Computed values

| crystal | space group | system | theory | remark | result |
|---|---|---|---|---|---|
| beta-Ga2O3 | C2/m | Hf on Ga's site next to Ti on Ga's site | DFT (r2SCAN) | - | (2+/+) double donor level above the valence band 2.60 eV |
| yttrium oxytungstate | P2_12_12_1, #19 | H interstitial | r2SCAN with HSE06 band edges | - | (+/0) donor level above the valence band 4.10 eV; (+/0) donor level below the conduction band 0.89 eV; (0/-) acceptor level above the valence band 4.40 eV; (0/-) acceptor level below the conduction band 0.58 eV |
| CaFe2O4-type BaLa2O4 | - | O interstitial | r2SCAN with HSE06 band edges | further charges may be stable | (0/2-) transition level above the valence band 2.06 eV; (0/2-) transition level below the conduction band 2.49 eV |
| HgCdTeSe | R3m | In on Cd's site | r2SCAN+rVV10 with HSE06 band edges | - | (+/0) donor level above the valence band 0.40 eV; (+/0) donor level below the conduction band 0.00 eV |
| LiTlHPO3 | C2 | Tl vacancy | hybrid DFT (HSE06) | - | (-/2-) double acceptor level above the valence band 5.05 eV; (-/2-) double acceptor level below the conduction band 0.09 eV |
| La1 Se6 Y3 (001) surface | P2_1/m, #11 | terminated by Se over YSe | r2SCAN+rVV10 | - | surface energy 1.0 J/m² |
| BiMgVO5 | P21/c | Li on Mg's site | DD-RSH-CAM | further charges may be stable | (+/-) transition level above the valence band 1.33 eV; (+/-) transition level below the conduction band 4.31 eV |
| Ca7 Ge3 H3 Li1 | Pnma, #62 | substitutional Mg impurity at the Li site, at the allowed chemical potentials that minimize its formation energy | r2SCAN with HSE06 band edges | - | midgap formation energy 0.52 eV |